DFT results

3C-SiC in #216, substitutional Nb impurity at the Si site (NbSi), q = +1; HSE (remark: from a small supercell, whose images affect the defect strongly); Nb-C bond length (4 nearest C atoms): 2.01 angstrom; Nb–C stretching force constant for the 4 nearest C neighbors: 15.7 eV/Å²